Calculated properties

1. Mo2Rh5Ir (space group Amm2): r2SCAN meta-GGA bare Drude plasma energy 4.82 eV, smallest eigenvalue of the unscreened plasma frequency tensor 4.70 eV, position of the lowest plasmon resonance 10.13 eV, absorptance averaged over the solar spectrum in the opaque limit 33 %, light transmittance τ<sub>v</sub> of a 10 nm layer 7 %, hyperbolic spectral bandwidth Δ(ħω) 0.00 eV